Computed values

- CuGaSSe (I2₁2₁2₁, no. 24): HISS calculated bandgap energy E_g from HISS 2.31 eV, offset of the lowest direct gap above the band gap calculated with HISS 0.00 eV [experimental value: CuGaSSe (I-42d): optical gap = 1.92 eV (temperature not clearly stated, probably 77 K, absorption)]